Simulation summary

We ran PBE+D3(BJ) on a film with its surfaces parallel to the (10-10) planes of ZnTe (with a thickness of about 7 Å) and found that its valence band maximum below the vacuum level is 5.2 eV.

We ran r2SCAN0 on a (100)-oriented CoP2 surface (P21/c, monoclinic) (film thickness 10.1 Å) (remark: doubtful: the step to a band edge, which was taken from another method's bands, may not hold here) and found that its valence band maximum below the vacuum level is 6.1 eV.

We ran DFT-LDA on a 2D form of Mo2S3Se (Cm, monoclinic) (1 ML) (remark: doubtful) and found that its valence band maximum below the vacuum level is 6.2 eV.

When a sheet of Ga2SeS (P63mc) (1 layer) is calculated with HSE06@PBE (remark: doubtful), the valence band maximum below the vacuum level is 6.7 eV.

When Sn substituting for Ga in a sheet of GaTeCl (1 in 12) is calculated with DFT-LDA, the valence band maximum below the vacuum level is 5.4 eV.

When a (0001)-oriented corundum-type Ga2O3 surface (film thickness 6.7 Å) is calculated with r2SCAN meta-GGA, the valence band maximum below the vacuum level is 7.3 eV.

When the (001) surface of InScAl2O6 (P21/c) (5.1 Å film) is calculated with r2SCAN meta-GGA, the valence band maximum below the vacuum level is 6.6 eV.

We ran rev-vdW-DF2 on a 2D form of WMoS4 (Pmma, orthorhombic) (thickness of 2 layers) and found that its valence band maximum below the vacuum level is 5.4 eV.

When a 2D form of CdCl2-type NiCl2 (thickness of 2 layers) is calculated with rev-vdW-DF2, the valence band maximum below the vacuum level is 6.6 eV.

When a (110)-oriented Cs2SiF6 surface (Fm-3m, cubic) (film thickness 12.5 Å) is calculated with r2SCAN meta-GGA, the valence band maximum below the vacuum level is 8.2 eV.

We ran PBE0@PBE on a (100)-oriented SnGeO4 surface (P-421m, tetragonal) (film thickness 9.3 Å) and found that its valence band maximum below the vacuum level is 9.7 eV.

We ran DFT (PBE) on a (010)-oriented Zn4SSeTe2 surface (Cm, monoclinic) (film thickness 8.3 Å) and found that its valence band maximum below the vacuum level is 5.5 eV.